TiV3O (P4/nmm)
functional: DFT-r2SCAN
average volume per atom: 12 A^3/atom

Ba6Sn2OS (P21/c)
functional: DFT-r2SCAN
average volume per atom: 37 A^3/atom

delafossite copper indium oxide, temperature: 300
functional: Boltzmann equation in r²SCAN
mean phonon thermal conductivity at room temperature calculated with the r2SCAN functional: 30.0 W m⁻¹ K⁻¹
smallest principal value of the lattice thermal conductivity tensor at room temperature from the Boltzmann transport equation with r²SCAN: 26.53 W m⁻¹ K⁻¹
ratio of κ_L in the most conductive direction to that in the least conductive at room temperature (Boltzmann transport, r²SCAN): 1.40
average phonon broadening relative to mode frequency at room temperature from the BTE with the r2SCAN functional: 1.11 %
proportion of κ_L due to wave-like phonon tunnelling at room temperature (Boltzmann equation, r2SCAN): 0.37 %

Al2BeSiO6 (P-1, no. 2), temperature: 300
functional: DFT-r2SCAN
highest principal lattice thermal conductivity (LTC) at room temperature from an r2SCAN phonon BTE calculation: 34.13 W m⁻¹ K⁻¹
average lattice thermal conductivity κ_L at room temperature without isotope scattering (Boltzmann transport equation, r2SCAN): 30.50 W m⁻¹ K⁻¹
4-phonon to total scattering rate ratio for heat-carrying modes (phonon BTE, r2SCAN, 300 K): 2.6 %
phonon mean free path at 50% cumulative lattice thermal conductivity at room temperature (BTE, r2SCAN): 80.9 nm
κ_lat along the a axis at room temperature from the phonon Boltzmann equation in r2SCAN: 25.17 W m⁻¹ K⁻¹
r2SCAN lattice thermal conductivity κ_L in the b direction at room temperature from the phonon Boltzmann equation: 33.60 W m⁻¹ K⁻¹

HfSn3O8 (Cmmm)
functional: DFT-r2SCAN
bulk modulus K: 212 GPa

MgNa2SiS4(110) (I-42m, no. 121)
functional: r²SCAN+rVV10
ionization potential: 4.5 eV

NaCuO2 (C2/m), temperature: 300
functional: Boltzmann equation in r²SCAN+U
κ_l,avg (300 K, phonon BTE, r2SCAN+U): 18.52 W m⁻¹ K⁻¹
smallest eigenvalue of the κ_lat tensor (r2SCAN+U, T = 300 K): 5.90 W m⁻¹ K⁻¹
κ_lat anisotropy (most conductive over least conductive direction) at room temperature calculated with r2SCAN+U: 6.8
average frequency-normalised phonon broadening at room temperature at the r2SCAN+U level: 1.8 %
off-diagonal share of the phonon thermal conductivity at room temperature in an r2SCAN+U BTE calculation: 1.15 %

garnet-type La3Sc2Ga3O12(110)
functional: DFT-r2SCAN
remark: perhaps lowered by a distortion
surface energy σ: 2.1 J m-2

In3Ac(10-11) (P6_3/mmc, no. 194)
functional: r²SCAN+rVV10
surface energy σ: 1.0 J m-2

Os3Ru2LiB9 (P-62m, no. 189)
functional: Meep, on r²SCAN
extinction ratio of the wire grid at 248 nm: 33.3 dB
wire-grid transmittance T at λ = 248 nm: 46 %

AlAsO4 (I-4)
functional: DFT-r2SCAN
theoretical density: 2.82 g/cm^3
energy above the lowest-energy combination of other phases: 13 meV atom⁻¹
crystal binding energy relative to isolated atoms: 5.13 eV per atom
measured: AlAsO4 (alarsite, P3121): density 3.32 g/cm³

CuAlTe2 (copper aluminium ditelluride) (P-4m2, no. 115)
functional: DFT-r2SCAN
bulk modulus K: 57 GPa

AlBe3CuO5 (P3m1, no. 156)
functional: DFT-HSE06
theoretical band gap E_g: 3.7 eV

PbPt2Te3 (P-3m1)
functional: r²SCAN+rVV10
average volume per atom: 26 A^3/atom

Ga13O6Se9 (C2, no. 5), gap: HSE06, wavelength: 236, period: 100, width: 30, height: 150
functional: r²SCAN with the gap of HSE06, with independent particles
film n at 236 nm: 3.15
k (film, λ = 236 nm): 1.68

K2InGaSn4 (P212121), (011) surface
functional: r²SCAN+rVV10
surface energy σ: 0.7 J m-2